DFT results

| crystal | symmetry | system | theory | remark | IP [eV] | experiment |
|---|---|---|---|---|---|---|
| InAl₂P₂As | P3m1, trigonal | (11-20) face, 4.0 Å thin film | r2SCAN | - | 5.9 | - |
| β-Ag₂Te | P2₁/c, monoclinic | (010) face, 6.6 Å thin film | PBEsol | - | 4.8 | - |
| WSeTe | Pm, monoclinic | sheet, N = 2 layers | PBEsol | - | 4.9 | - |
| InGaZnO₄ | R3m, rhombohedral | (11-20) face, 4.9 Å thin film | HSE06 | - | 6.7 | - |
| alpha-HGaO₂ | - | (010) face, 4.5 Å thin film | HSE06@PBE | - | 9.9 | - |
| Li4NH | I41/a | (001) surface, 12.3 Å film | PBEsol | - | 2.5 | - |
| BaCl2 | - | (001) film, about 9 Å thick, with Br for the outermost Cl | LDA | - | 7.0 | - |
| 4H-Ge | P6₃/mmc, hexagonal | (10-10) face, H-capped slab of thickness 3.5 Å | r2SCAN | - | 5.0 | - |
| zinc-blende GaSb | F-43m | (110) surface, 13.2 Å film | PBE | - | 4.5 | ionisation energy 4.79 eV (single crystal, (110) face, 1x1 surface) |
| Ca₃CdO₄ | P4/mmm, tetragonal | (110) face, 11.9 Å thin film | r2SCAN | - | 4.3 | - |
| ZrTiO₄ | I4₁/a, tetragonal | (001) face, 5.2 Å thin film | PBEsol | - | 7.4 | - |
| Ga3SeS2 | C2/m | sheet, 2 layers | PBEsol+D3 | - | 5.7 | - |
| cubic BAs | - | (110) face, 8.4 Å thin film | LAK | - | 5.5 | - |
| SnGeH | - | sheet | LDA | - | 4.7 | - |
| In₂AlGaSe₄ | - | sheet | rSCAN | doubtful | 6.2 | - |
| ZrSnS₄ | - | sheet | r2SCAN | - | 6.9 | - |